Computed values

- SrRu₂Ge₂ (101) in I4/mmm, 4.0 Å film: WC near-Fermi-level density of states (DOS, window half-width ≈ 0.2 eV) 0.916 states/eV per atom
- AgAuAl₂O₄ (112̄0) in P6̄m2, 4.3 Å film: vdW-DF-C09 computed band gap Eg 0.74 eV